Calculated properties

Zr2FeSi2(0 1 0) in C2/m, No. 12, 7.7 Å thick film / GGA-PBEsol / work function 4.18 eV
LaPdAg2In4 in R-3m, (10-10) surface, 6.7 Å film / r2SCAN+SOC (remark: doubtful: it includes the strain energy of another functional's geometry) / E_surf 0.87 J m-2
RuRh7 in Fm-3m, No. 225, neutral Ru-on-Rh antisite defect (next to 12 Rh), rhodium-rich, 32 atoms/cell / DFT-LDA (remark: doubtful: it includes the strain energy of another functional's geometry) / ΔE_f -0.28 eV
SrMg6La5, (001) film, about 8 Å thick ({110} on the underlying cubic axes), with Lu for the outermost La / PBEsol+SOC (remark: doubtful) / density of states within about 0.2 eV of the Fermi energy 1.150 states/eV per atom
BaTlAs(11-20) in P3m1, No. 156, 4.6 Å thick film / optB88-vdW (remark: doubtful) / work function 3.30 eV
Na3Mn2SbO6 in C2/m, No. 12 / SCAN+rVV10 / maximum local spin moment 4.499 μ_B
1T-SiTe2, Cu substituting for Si, substituted fraction x = 1/9 / HSE / density of states within about 0.4 eV of the Fermi energy 0.321 states/eV per atom
ZrTe5 in Cmcm, Sc substituting for Zr, 1 in 6 / MACE-MPA-0+D3(BJ) (machine-learned potential) / substitution energy E_sub -0.09 eV
HgB2SnO6 in R-3, No. 148 / GGA-PBEsol / enthalpy of formation -1.84 eV per atom
Pt4AuCu in P4/mmm, (110) surface, 7.8 Å film / GGA-PBEsol / work function 5.57 eV
Cd2Zn3S5 in Cm / r²SCAN / cell length a 13.12 angstrom / b 3.922 angstrom / lattice constant c 9.675 angstrom
TiSi2 in P3_212, No. 153 / DFT-LDA / density of states within about 0.4 eV of the Fermi energy 0.420 states/eV per atom
AgGaO2 in Pna21, (010) surface, 14.2 Å film / PBEsol+D3(BJ) / computed minimum direct energy gap 0.477 eV; vs expt.: bulk AgGaO2 (β, Pna21): band gap 2.1 eV
Ba2Zn6Sn3 in P31m, No. 157 / GGA-PBEsol / cell length a 8.149 angstrom / lattice constant c 4.527 angstrom
ScTi2Ru3(1 1 0) in P4/mmm, No. 123, 8.7 Å thick film / HSE (remark: doubtful: it includes the strain energy of another functional's geometry) / E_surf 2.73 J m-2
LiBaBO3 in P2_1/c, No. 14, Zn substituting for B, substituted fraction x = 1/8 / r²SCAN / total spin magnetic moment of the cell 1 μ_B / maximum local spin moment 0.313 μ_B
NaRhF6 in Fm-3m, O substituting for F, 4.17% O / r²SCAN (remark: doubtful) / degree of spin polarisation around E_F -76.08 % / total spin magnetic moment of the cell 3.076 μ_B / maximum local spin moment 1.148 μ_B
beta-MgMoO4 in C2/m, No. 12, Zn substituting for Mo (site 2 of 2), substituted fraction x = 1/4 / BLYP (remark: doubtful: it includes the strain energy of another functional's geometry) / substitution energy E_sub 10.37 eV
Zr3Nb2N5 in C2/m / HSE / density of states within about 0.2 eV of the Fermi energy 0.252 states/eV per atom
Ti2Ag in I4/mmm, Al substituting for Ti, 1 in 18 / HSE / substitution energy E_sub -0.53 eV
AuAg2In in I-4m2, No. 119 / GGA-PBEsol / density of states within about 0.2 eV of the Fermi energy 0.295 states/eV per atom / average v_F 12.39 10⁵ m/s / G_VRH 25.40 GPa / Young's modulus E in the Hill approximation 71.02 GPa / elastic modulus C11 136.2 GPa / elastic modulus C12 99.12 GPa
ZrPtGe(0 1 0) in Pnma, No. 62, 5.9 Å thick film / r²SCAN / nearest-neighbor distance averaged over all atoms 2.576 angstrom / vertical distance between the film's topmost and bottommost nuclei 4.477 angstrom / minimum distance between any two atoms 2.400 angstrom
BaSr4Ca in P4/mmm, (101) surface, 13.3 Å film / GGA-PBEsol / density of states within about 0.2 eV of the Fermi energy 1.385 states/eV per atom
AgSe3I in Pmna, No. 53 / r2SCAN+D3(BJ) / computed maximum bandgap in the neighbourhood of the Fermi energy 1.816 eV / computed energy separation between the highest filled and lowest empty states 1.816 eV